Zn13Co in C2/m by rev-vdW-DF2 => minimum Co-Zn distance 2.517 Å, minimum Zn-Zn distance 2.532 Å